r2SCAN gives ReNaF6 (Fm-3m) a magnetic moment of 0.00 μB per atom.